Within DFT (PBEsol), Ge diffusion along the symmetric tilt grain boundary of hcp Ru with boundary plane (10-12) and tilt axis [1-210] (remark: the same calculation in r2SCAN missed its lab check) is found to have a segregation energy from its most stable site in bulk Ru (negative if bound) of -0.85 eV.